Calculated properties

## CoCp2 adsorbed on bare Rh(111), coverage 1.01 per nm², intact
rev-vdW-DF2 results
remark: partly dissociated, with a bond stretched by over 18%
shortest Co(adsorbate)-Rh(surface) bond length: 2.41 Å